Calculated properties

Compound & Space group & Functional & Result & experiment \\
\hline
calcium-ferrite-type CaGa$_{2}$O$_{4}$ & - & r2SCAN & electron effective mass m$_{e}$* along the b direction 0.29 mₑ; electron m* (∥ a) 0.33 mₑ; conduction-band effective mass along c 0.37 mₑ & - \\
Mg$_{2}$BaSb$_{2}$ & I4/mmm, no. 139 & r2SCAN+rVV10 & rigidity modulus 18.9 GPa; modulus of elasticity 48.6 GPa; Poisson's ratio 0.29; crystal density 4.68 g cm⁻³; B 38.0 GPa; universal anisotropic index 1.1 & Mg2BaSb2 (Al2CaSi2 type, P-3m1): density 4.47 g/cm³ (X-ray density) \\